Simulation summary

DFT (r2SCAN) gives YCu₄In (F4̄3m) a volume per atom of 15.5 Å^3/atom. DFT-PBEsol predicts that Zr4CoPt (I422) has a volume per atom of 18.7 Å^3/atom. PBEsol0 predicts that HfTiGe₂O₈ (I4̄) (periodic 1/1 multilayer) has a strong-absorption onset (α = 10 μm⁻¹) of 5.102 eV, a R(589 nm) of 12.59 %, a 589 nm refractive index of 2.100, an optical constant k at λ = 589 nm of 0.000, a 193 nm refractive index of 2.549 and an optical constant k at λ = 193 nm of 0.578. DFT-PBEsol gives CrFeNi8 (P4/n) (2 + 2 superlattice) (remark: doubtful) a formation energy per atom of -0.02 eV/atom.